Computed values

tetragonal Pb2TeS (P4/mmm, No. 123) by DFT (PBEsol) -> Debye temperature (elastic) 201.4 K
CdSnO3 (C2/m) by DFT (PBE) -> Debye temperature (elastic) 372.5 K
La4PN3 (Pm-3m) by PET-OMAD-S (machine-learned potential) -> Debye temperature (elastic) 335.8 K
monoclinic Ga2In3As5 (Cm, No. 8) by DFT (PBE) (remark: doubtful) -> Debye temperature (elastic) 261.4 K
monoclinic Al3Sc2YN6 (P2/m, No. 10) by PET-MAD-S 1.6 (machine-learned potential) -> Debye temperature (elastic) 834.4 K
tetragonal Cd2TeSe (P-4m2, No. 115) by PET-OMAD-S (machine-learned potential) -> Debye temperature (elastic) 164.2 K
Li2S3 (Cmc21) by MACE-MPA-0 (machine-learned potential) -> Debye temperature (elastic) 252.6 K
monoclinic ZnHg2Te3 (Cc, No. 9) by Stillinger-Weber (force field) -> Debye temperature (elastic) 155.6 K